r²SCAN on PBEsol geometries run on Mo (Im3̄m, no. 229), random distribution of Ir on the Mo sublattice, 3.0 per 100 lattice sites finished: approximate percentage of the projected density of states at E_F on Mo atoms = 94 %, approximate percentage of the projected density of states at E_F on Ir atoms = 6 %
r²SCAN on PBEsol geometries run on Cu (Fm3̄m, no. 225), random distribution of Zr on the Cu sublattice, 12.0 per 100 lattice sites finished: approximate percentage of the projected density of states at E_F on Cu atoms = 71 %, approximate percentage of the projected density of states at E_F on Zr atoms = 29 %
r²SCAN on PBEsol geometries run on Ru₃₀Si₄₅O₂₅ as a non-crystalline solid, melt-quenched (remark: its elements have begun to separate, so it may depend on the cell's size; a learned potential made the glass) finished: approximate fractional Ru character of the projected DOS at ε_F = 90 %, approximate fractional Si character of the projected DOS at ε_F = 8 %, approximate fractional O character of the projected DOS at ε_F = 2 %
r²SCAN on PBEsol geometries run on Rh (Fm3̄m, no. 225), random distribution of F on the Rh sublattice, 5.8 per 100 lattice sites (remark: many defects may have changed form on relaxing) finished: approximate percentage of the projected density of states at E_F on Rh atoms = 99 %, approximate percentage of the projected density of states at E_F on F atoms = 1 %